Computed values

Br adatom on Mo(321)
functional: detailed balance with unit sticking on r2SCAN+rVV10//rev-vdW-DF2
remark: the same calculation in rev-vdW-DF2 missed its lab check on binding energies
log10 k_des (s⁻¹) at 200 °C: -33.1
log10 k_des (s⁻¹) at 300 °C: -24.8
log10 k_des (s⁻¹) at 400 °C: -19.1

crystalline InGaZnO4 (R3m) containing 7.7×10²⁰ cm⁻³ of substitutional Sb on 6.25% of the Ga positions, crystal with Ga and Zn in separate layers, periodic array of neutral dopants, at the undoped r2SCAN lattice, no spin-orbit coupling
functional: r2SCAN meta-GGA
remark: not checked against measurements
calculated mean energy of the Sb s level in the gap (above the valence band edge): 1.59 eV
calculated bottom of the Sb s level in the gap (above the valence band edge): 1.50 eV
calculated top of the Sb s level in the gap (above the valence band edge): 1.65 eV
filling of the Sb s level in the gap: 100 %
share on Sb of the Sb s level in the gap: 29 %

cyclo[C(CHC)CHCHCHCHCH]* + * → cyclo[C(CHC)CHCCHCHCH]* + H* over Ru(10-11)
functional: harmonic transition-state theory on r2SCAN+rVV10//rev-vdW-DF2
remark: the same calculation in rev-vdW-DF2 missed its lab check on barriers
log10 of the forward rate constant in s⁻¹ at 200 °C: 5.9
log10 of the forward rate constant in s⁻¹ at 300 °C: 7.2
log10 of the forward rate constant in s⁻¹ at 400 °C: 8.1
log10 of the backward rate constant in site⁻¹ s⁻¹ at 300 °C and unit coverages: 7.3

amorphous HfO2 with 6.7×10¹⁴ OH/cm², reaction O-H* + SiMe3(OMe) → O-SiMe3* + MeOH (SiMe3(OMe) = methoxytrimethylsilane), 1.19 nm² cell, gas at 10 Pa
functional: transition-state theory on r2SCAN+rVV10
remark: not checked against measurements; one patch of a glass that a learned potential made
Ea,des of the gaseous product at 250 °C (Arrhenius): 0.69 eV
log10 A (s⁻¹) for desorption of the gaseous product at 250 °C: 18.3
common logarithm of k_des in s⁻¹ for the volatile product at 250 °C: 11.6

Ta(NH3)F5 adsorbed on N-terminated ε-TaN(10-11)
functional: r2SCAN+rVV10//rev-vdW-DF2
remark: the same calculation in rev-vdW-DF2 missed its lab check; some starts fell apart, so it may be short-lived
formation energy (reference phases: Ta(s), HF(g), NH3(g), H2(g)): -10.85 eV

dissociation of adsorbed CH3C(C)O into adsorbed CH3CC and an adsorbed O atom on Si-terminated MnP-type RhSi(011) (axes b < a < c)
functional: rev-vdW-DF2
remark: not checked against measurements
reaction energy relative to isolated adsorbed species, without coadsorbate interactions: 0.67 eV

CF adsorbed on α-cristobalite SiO2(101) with 4.9 single silanols per nm², coverage 0.61 per nm², reacted: CHOF (with OH from the surface, on Si)
functional: r2SCAN+rVV10
remark: this method missed its lab check; other products may be lower
E_ads for reactive adsorption from the gas phase (negative if exothermic): -2.10 eV

alpha-alumina, Mg atom occupying an Al lattice site (Mg_Al), in its lowest form at each charge
functional: HSEsol
remark: the supercell may bias an open shell's anisotropy; not checked against measurements
dΔE_f/dε for (001) in-plane biaxial strain (positive in tension), q = +1, εF = 0 at the VBM: -108 meV/%
dE_f/dε for uniaxial stress ∥ [100] (ε > 0 in tension, q = +1, EF = E_VBM, min. over orientations): -50 meV/%
formation energy change per unit tensile strain under [100] uniaxial stress, highest value over orientations, q = +1, EF at the valence band maximum: -23 meV/%

SiHCl3 + HN(CH3)2 → SiHCl2N(CH3)2 + HCl (gas-phase protonolysis)
functional: ωB97X-D3(BJ)
Si–Cl bond distance (reacting bond, first reactant): 2.03 angstrom
Mayer bond order of the first reactant's reacting silicon–chlorine bond: 1.22
Hirshfeld charge q_Si in reactant 1: 0.35 e
length of the reacting H–N bond in the second reactant: 1.01 angstrom
Mayer's bond order for the reacting hydrogen-nitrogen bond in the second-listed reactant: 0.98

amorphous In-Ga-Zn-O (In:Ga:Zn = 10:1:1), In atom (bonded to 6 O; 2.66 Å from the defect) at an O vacancy holding two H (charge +2; as one H on metal and a hydroxyl; the missing O was bonded to 3 In; nearest metals In at 1.8 Å, In at 2.3 Å, In at 2.3 Å, In at 3.2 Å and In at 3.6 Å)
functional: LAK on r2SCAN geometries
remark: such values missed their lab check, which had only other elements; a learned potential made the glass
nuclear quadrupole interaction constant C_Q(¹¹⁵In): 153 MHz

cadmoselite (cadmium selenide), interstitial Ti atom (Ti_i), with the pure elements as reservoirs
functional: r2SCAN+rVV10 with HSE06 band edges
remark: a lower state may be missing; not checked against measurements
defect formation energy E^f for a mid-gap Fermi level: -0.19 eV
thermodynamically stable charge state at EF = E_VBM + Eg/2: 2 e

single Rh atom on freestanding monolayer 1H-MoS2 with one Mo and three adjacent S atoms removed from the upper face, where it lands from above, in a periodic sheet of 77 atoms
functional: r2SCAN+rVV10
HOMO energy relative to the vacuum level on the atom's side: -5.76 eV
E_LUMO vs. vacuum level on the side with the atom: -5.34 eV

amorphous InGaZnO4 (cooled at 270 K/ps), Ga atom (bonded to 4 O at 1.78 to 1.89 Å), defect-free, quenched sample 7
functional: r2SCAN with semicore states
remark: such values missed their lab check; a learned potential made the glass
⁷¹Ga quadrupolar coupling constant C_Q: -20.8 MHz

the aqueous cleavage of the Si-N bond of Si(NH2)2F-NH2 (a cluster model of silicon nitride) by HF, 3 further explicit waters, etchant at 1 mol/L, an alternative to the lowest path found, associative path
functional: PBE0-D3(BJ)/SMD//B3LYP-D4
remark: this method missed its lab check; ωB97M-V's Si-N barriers are far below those from measured etch rates
maximum Gibbs energy rise from the reactants or any minimum to a later transition state at 25 °C: 48.9 kJ/mol

RuAl in Pm-3m, B trapped at a vacancy of Ru, B next to 7 Ru and 1 Al, one Al atom moved from its own site to a site of Ru, including the vacancy's formation, B taken from B2H6 with release of H2, removed Ru referred to the pure element
functional: RPBE on rescaled r2SCAN geometries
remark: not checked against measurements
E_sol (no ZPE): 1.96 eV
zero-point-corrected dissolution energy (zero-point term from r²SCAN): 1.58 eV

gaseous Ge(CF3)⁻, triplet, anion of: (trifluoromethyl)germanium
functional: B2GP-PLYP-D3(BJ)//ωB97X-D3(BJ)
remark: the singlet is spin-contaminated, so the true gap is probably about twice this
singlet–triplet splitting ΔEST (singlet minus triplet, no ZPE): 0.25 eV

solid Hf(C5Me5)(C9H13N2)(Me)2 (C9H13N2 has SMILES CC(C)(C)N=Cc1ccc[n-]1), molecular crystal, space group P21/c, 4 formula units per primitive cell
functional: PBE0-D4//rev-vdW-DF2
remark: the same calculation in rev-vdW-DF2 missed its lab check on differences between like compounds
sublimation energy at 0 K without ZPE: 112.2 kJ/mol
latent heat of sublimation at 298 K, estimated by subtracting 2RT from the static energy: 107.3 kJ/mol
DFT-D4 dispersion term in the electronic sublimation energy: 129.2 kJ/mol

titanium trialuminide (Al3Ti) in I4/mmm, antisite disorder, D022 structure, long-range order parameter 0.50, where 1 is ordered and 0 random, atoms at rest, averaged over directions
functional: LDA + Kubo-Greenwood on PBEsol geometries
remark: not checked against measurements; a cell changed shape, which a film might not allow
residual resistivity ρ0: 145 μΩ cm

an isolated pair of neutral Cl and Re atoms, lowest electronic state found, relative to the separate atoms
functional: scalar-relativistic PBE0
remark: not checked against measurements
E_int at R = 0.7 Å: 565.7 eV
E_int at R = 0.8 Å: 343.6 eV
E_int at R = 0.9 Å: 210.8 eV

the aqueous conversion of [In(C4H13N3)(H2O)3]³⁺ (distorted octahedral, singlet, ligand bound by 3 amine N) to [In(C4H14N3)(OH)(H2O)3]³⁺ (octahedral, singlet, ligand bound by 2 amine N, protonated at amine N), balanced by liquid water; ligand, in any protonation state: diethylenetriamine
functional: LC-ωPBE-D3(BJ)/SMD//B3LYP-D4 with no outer waters
remark: not checked against measurements
ΔG° at 25 °C: 8.4 kJ/mol

gas-phase CI4 fragmenting into CI3 and atomic iodine
functional: r2SCAN-D4//ωB97X-D3(BJ)
remark: not checked against measurements
bond dissociation energy at 0 K: 1.33 eV

polar orthorhombic (Pca21) HfO2 with La on 3.12% of the cation sites, Al on 3.12% of the cation sites and compensating vacancies on 1.56% of the O sites, stress-free, one quasi-random Hf30LaAlO63 cell, single domain, axis 1 the long one and 3 along the polarization as counted from fluorite
functional: HSE06 hybrid DFT
remark: not checked against measurements
d33: -2.1 pm/V
d31: -3.3 pm/V
d32: -2.3 pm/V
d15: -3.3 pm/V
d24: 4.5 pm/V
d33,f (clamped film, along c): -3.67 pm/V

coincidence interface of Cu(111) with bcc Ta(110), matched at 14:10 surface cells, rotated by 10.2°, Ta strained by 3.1% and -2.7%
functional: r2SCAN meta-GGA
remark: an idealized interface
lowest formation energy of an interfacial Cu vacancy (against bulk Cu): 0.51 eV
lowest formation energy of an interfacial Cu interstitial (against bulk Cu): 2.20 eV

F on O's site in amorphous Ga-Zn oxide (Ga:Zn = 1:5), at an O site originally bonded to Ga at 1.82 Å, Zn at 1.94 Å, Zn at 2.07 Å, Zn at 2.11 Å, Fermi level at the conduction band minimum, against ½F2 and ½O2
functional: DD-PBE0
remark: a learned potential made the glass; not checked against measurements; one site in one model; the ion has left its site, so it's more like an interstitial near a neutral vacancy
E_form, charge state -1: 0.12 eV